First-principles data

- Ge3 Mg1 O6 Sn2, two-dimensional structure: r2SCAN meta-GGA (remark: doubtful: the cell and its end members may not have kept one structure) ΔE_mix vs. isostructural 2D MgSn5O6 and 2D MgGe5O6 3.608 meV/atom